HSE06 ΔSCF on r²SCAN geometries gives S on As's site next to Sn on Ga's site in zinc-blende GaAs in F-43m (charge 0, atom: Sn with 3 As at 2.68 to 2.69 Å and 1 S at 3.13 Å, part of the defect) (remark: such values missed their lab check, which had only other elements; one k-point can split like atoms by about 0.3 eV) a Sn 3d BE shift referenced to the tin-on-gallium defect with charge +1 of -1.32 eV.